Simulation summary

We ran HISS on an N vacancy with added H near the interface of Si3N4 on Si(001) (0.3 Å into the amorphous Si3N4 from interface 1) (remark: one site in one model; a metastable level in HSE06; the defect moves or rebonds away from this site; includes a wider rearrangement of the stack; its depth differs with its charge; the same calculation in HSE06 missed its lab check) and found that its transition level above valence band of Si (+1/0) is 0.96 eV. We ran hybrid DFT (HSE06) on interstitial oxygen near the interface between SiO2 and Si(111) (Δz = 0.5 Å into Si from interface 2, 2 Si bonded in the 0 state, 2 Si in the -2 state) (remark: one site in one model; one charge is only metastable; its depth differs with its charge; this method missed its lab check) and found that its transition level above valence band of Si (0/-2) is 2.62 eV, its transition level below conduction band of Si (0/-2) is -1.49 eV, its transition level above valence band of amorphous SiO2 (0/-2) is 6.27 eV and its transition level below conduction band of amorphous SiO2 (0/-2) is 1.21 eV. We ran HISS on Au substituting for Si near the interface between Si4O5N2 and Si(001) (3.4 Å from interface 1 on the Si side) (remark: one site in one model) and found that its transition level above valence band of Si (+1/0) is 0.20 eV and its transition level above valence band of Si (0/-1) is 0.70 eV. When a silicon vacancy close to the Si(001)/HfSiO4 interface (interface 1: upper (001) face of Si next to HfSiO4, distance into Si: 8.6 Å, site coordination: 4 Si) is calculated with HISS (remark: one site in one model; the same calculation in HSE06 missed its lab check), the transition level above valence band of Si (+1/0) is 0.49 eV.